DFT results

At the r²SCAN+rVV10 level, orthorhombic AgCoCuPt (Pmm2, #25) shows an average DOS within approximately ±0.2 eV of the Fermi level of 0.537 states/eV per atom, a ⟨v_F⟩ of 4.861 10⁵ m/s, a spin polarisation of the electronic states near the Fermi level of -43.13 % and a maximum atom-resolved spin moment of 2.177 μB.

According to rVV10, CS2 (Pa-3) has a K_0 of 9 GPa.

At the PBEsol level, V6CrGe (Pm-3) (at 6 GPa) shows a volume per atom of 12.4 Å^3/atom.

At the LDA (VWN) level, tetragonal CdCoO2 (P4/mmm, #123) shows an average DOS within approximately ±0.2 eV of the Fermi level of 1.198 states/eV per atom, a ⟨v_F⟩ of 1.004 10⁵ m/s, a spin polarisation of the electronic states near the Fermi level of -95.89 % and a maximum atom-resolved spin moment of 2.575 μB.

According to HSE06, monoclinic Al4In2PSb5 (Cm, #8) (-3.6% biaxial strain in (001), no Poisson relaxation) has a calculated bandgap energy of 1.19 eV.

At the SCAN level, Ga4InAs2Sb3 (Imm2) (remark: doubtful: it includes the strain energy of another functional's geometry) shows an enthalpy of formation of -0.21 eV/atom.

At the PBEsol level, orthorhombic Al4BaCaSe4Te4 (C222, #21) (+1.5% strain along the [010] axis, no transverse cell relaxation) shows a calculated bandgap energy of 1.99 eV.

According to PET-OMat-S (machine-learned potential), tetragonal BCIn2Ir2Rh4 (I4/mmm, #139) has an elastic stiffness coefficient c44 of 78.88 GPa, an isotropic Poisson ratio (VRH) of 0.319, a polycrystalline longitudinal elastic wave velocity v_l of 5.158 km s⁻¹, a shear sound speed (polycrystalline) of 2.657 km s⁻¹ and a Debye characteristic temperature from elastic data of 365.9 K.